zinc-blende GaAs in F-43m, Ta on Ga's site, neutral, 2 unpaired electrons, 1e20 defects/cm³; HSE06 (partly with r²SCAN force constants) + T-matrix and Boltzmann transport (remark: the same calculation in r2SCAN missed its lab check; leaves out scattering by the defect's spin or reorientation; from a small supercell, whose images affect the defect strongly); κph at 300 K for a 20 nm phonon-boundary scattering length 5.93 W/mK; κph at 300 K for a 100 nm phonon-boundary scattering length 11.5 W/mK; κph at 300 K for a 1000 nm phonon-boundary scattering length 19.0 W/mK
4H-SiC, manganese substitutional on carbon, polytype 4H, Mn relaxed away from the quasi-cubic C position, resembling a vacancy–interstitial pair, defect charge +2, 3 unpaired electrons, phonon scattering by carriers excluded, mean over directions; r²SCAN + T-matrix and Boltzmann transport (remark: this method missed its lab check on dopants that give free carriers; the defect's scattering is probably a little low; leaves out scattering by the defect's spin or reorientation; rough, as it's largely extrapolated to long waves); phononic thermal conductivity at 300 K with 1 × 10²¹ defects per cubic centimetre 56.6 W/mK
wurtzite BeO in P63mc, Si on Be's site, neutral, 1e20 defects/cm³; r²SCAN + T-matrix and Boltzmann transport (remark: this method missed its lab check); phonon thermal conductivity normal to the c-axis at 300 K 120 W/mK; lattice thermal conductivity along the c axis at 300 K 133 W/mK
wurtzite AlN in P63mc, Ta on Al's site, neutral, 2 unpaired electrons, 1e20 defects/cm³; HSE06 (partly with r²SCAN force constants) + T-matrix and Boltzmann transport (remark: the same calculation in r2SCAN missed its lab check; leaves out scattering by the defect's spin or reorientation); phonon thermal conductivity normal to the c-axis at 300 K 102 W/mK; lattice thermal conductivity along the c axis at 300 K 109 W/mK
InN, indium vacancies, charge state -3, free-carrier scattering neglected, directionally averaged; PBEsol (partly with r²SCAN force constants) + T-matrix and Boltzmann transport (remark: the same calculation in r2SCAN missed its lab check on dopants that give free carriers; the defect's scattering is probably a little low; the host's gap nearly or wholly closes in this functional; a lower structure may have been missed; this charge state may not be the stable one); κL at 300 K with 1 × 10¹⁷ defects/cm³ 111 W/mK; κL at 300 K with 1 × 10¹⁸ defects/cm³ 106 W/mK; kL (300 K, defect conc. 1e19 cm⁻³) 77.9 W/mK; κ_latt(300 K) at a defect concentration of 1×10²⁰ cm⁻³ 31.6 W/mK
monoclinic ZrO2, Mg substituting for Zr (MgZr), defect charge -2, conc. 1E20 cm-3, w/o free-carrier scattering, directional avg.; r²SCAN + T-matrix and Boltzmann transport (remark: this method missed its lab check on dopants that give free carriers; the defect's scattering is probably a little low; the host's anharmonic force constants fit less well than usual); κph at 300 K for a 20 nm phonon-boundary scattering length 4.68 W/mK; κph at 300 K for a 100 nm phonon-boundary scattering length 6.61 W/mK; κph at 300 K for a 1000 nm phonon-boundary scattering length 8.53 W/mK
C in Fd-3m, W on a lattice site (WC), neutral defect with 2 unpaired electrons; r²SCAN + T-matrix and Boltzmann transport (remark: this method missed its lab check; leaves out scattering by the defect's spin or reorientation); κL at 300 K with 1 × 10¹⁷ defects/cm³ 2320 W/mK; κL at 300 K with 1 × 10¹⁸ defects/cm³ 2150 W/mK; kL (300 K, defect conc. 1e19 cm⁻³) 1370 W/mK; κ_latt(300 K) at a defect concentration of 1×10²⁰ cm⁻³ 398 W/mK
beta-Ga2O3 in C2/m, Er on Ga's site, octahedral Ga site, neutral, 1e20 defects/cm³, axes b < c < a; HSE06 (partly with r²SCAN force constants) + T-matrix and Boltzmann transport (remark: the same calculation in r2SCAN missed its lab check); lattice thermal conductivity κ_lat in the [100] direction at 300 K 9.65 W/mK; κL along b at 300 K 15.8 W/mK; κph (⊥ ab, T = 300 K) 12.5 W/mK
α-Al2O3, Re substituting for Al (ReAl), q = +1, S = 3/2, without phonon–carrier scattering, orientational average; PBEsol (partly with r²SCAN force constants) + T-matrix and Boltzmann transport (remark: the same calculation in r2SCAN missed its lab check on dopants that give free carriers; the defect's scattering is probably a little low; leaves out scattering by the defect's spin or reorientation; may not be converged in the phonon mesh); κL at 300 K with 1 × 10¹⁷ defects/cm³ 36.4 W/mK; κL at 300 K with 1 × 10¹⁸ defects/cm³ 36.1 W/mK; kL (300 K, defect conc. 1e19 cm⁻³) 33.6 W/mK; κ_latt(300 K) at a defect concentration of 1×10²⁰ cm⁻³ 24.1 W/mK; phononic thermal conductivity at 300 K with 1 × 10²¹ defects per cubic centimetre 10.4 W/mK
Si, Tl on a lattice site (TlSi), [defect] = 1×10²⁰ cm⁻³, q = -1, ignoring scattering from mobile carriers; PBEsol (partly with r²SCAN force constants) + T-matrix and Boltzmann transport (remark: the same calculation in r2SCAN missed its lab check on dopants that give free carriers); LTC at 300 K with the defect modelled solely by its mass difference ΔM 49.7 W/mK; LTC at 300 K with the defect modelled solely by changes in interatomic force constants 97.9 W/mK
monoclinic HfO2, N substituting for O (NO), O_3c site, defect charge -1, N_def = 1×10²⁰ cm⁻³, scattering by carriers omitted, axis convention a < b < c; r²SCAN + T-matrix and Boltzmann transport (remark: this method missed its lab check on dopants that give free carriers; the defect's scattering is probably a little low; the host's anharmonic force constants fit less well than usual); lattice thermal conductivity κ_lat in the [100] direction at 300 K 12.9 W/mK; κL along b at 300 K 14.3 W/mK; κph (⊥ ab, T = 300 K) 10.9 W/mK
c-BP, N substituting for P (NP), N_defect = 1E+20 cm-3, zero defect charge; PBEsol (partly with r²SCAN force constants) + T-matrix and Boltzmann transport (remark: the same calculation in r2SCAN missed its lab check); LTC at 300 K with the defect modelled solely by its mass difference ΔM 392 W/mK; LTC at 300 K with the defect modelled solely by changes in interatomic force constants 417 W/mK
β-Si3N4 in P63/m, Sn on Si's site, charge -2, Sn relaxed off the site, like an interstitial beside a vacancy, no free-carrier scattering, averaged over directions; HSE06 (partly with r²SCAN force constants) + T-matrix and Boltzmann transport (remark: the same calculation in r2SCAN missed its lab check on dopants that give free carriers; the defect's scattering is probably a little low; this method makes the pure crystal's conductivity far too high); κL at 300 K with 1 × 10¹⁷ defects/cm³ 203 W/mK; κL at 300 K with 1 × 10¹⁸ defects/cm³ 194 W/mK; kL (300 K, defect conc. 1e19 cm⁻³) 149 W/mK; κ_latt(300 K) at a defect concentration of 1×10²⁰ cm⁻³ 62.9 W/mK
zinc-blende GaP in F-43m, As on Ga's site, charge +2, no free-carrier scattering, 1e20 defects/cm³; HSE06 (partly with r²SCAN force constants) + T-matrix and Boltzmann transport (remark: the same calculation in r2SCAN missed its lab check on dopants that give free carriers; the defect's scattering is probably a little low); LTC at 300 K with the defect modelled solely by changes in interatomic force constants 86.2 W/mK
BN in F-43m, As on B's site, charge +2, no free-carrier scattering; r²SCAN + T-matrix and Boltzmann transport (remark: this method missed its lab check on dopants that give free carriers; the defect's scattering is probably a little low); κL at 300 K with 1 × 10¹⁷ defects/cm³ 810 W/mK; κL at 300 K with 1 × 10¹⁸ defects/cm³ 780 W/mK; kL (300 K, defect conc. 1e19 cm⁻³) 638 W/mK; κ_latt(300 K) at a defect concentration of 1×10²⁰ cm⁻³ 339 W/mK; phononic thermal conductivity at 300 K with 1 × 10²¹ defects per cubic centimetre 107 W/mK
GaInZnO4 in R3m, F interstitial (F_{i}), ordered model, q = -1, n_def = 1×10²⁰ cm⁻³, without phonon-carrier scattering; r²SCAN + T-matrix and Boltzmann transport (remark: this method missed its lab check on dopants that give free carriers; the defect's scattering is probably a little low; the real, disordered material conducts heat much less well); phonon thermal conductivity normal to the c-axis at 300 K 22.6 W/mK; lattice thermal conductivity along the c axis at 300 K 17.6 W/mK
AlAs, Ru substituting for Al (RuAl), [defect] = 1×10²⁰ cm⁻³, q = +1, ignoring scattering from mobile carriers; PBEsol (partly with r²SCAN force constants) + T-matrix and Boltzmann transport (remark: the same calculation in r2SCAN missed its lab check on dopants that give free carriers; the defect's scattering is probably a little low); κph at 300 K for a 20 nm phonon-boundary scattering length 6.48 W/mK; κph at 300 K for a 100 nm phonon-boundary scattering length 13.5 W/mK; κph at 300 K for a 1000 nm phonon-boundary scattering length 24.8 W/mK
GaN, Sb substituting for Ga (SbGa), defect charge +2, conc. 1E20 cm-3, w/o free-carrier scattering, directional avg.; HSE06 (partly with r²SCAN force constants) + T-matrix and Boltzmann transport (remark: the same calculation in r2SCAN missed its lab check on dopants that give free carriers); LTC at 300 K with the defect modelled solely by its mass difference ΔM 164 W/mK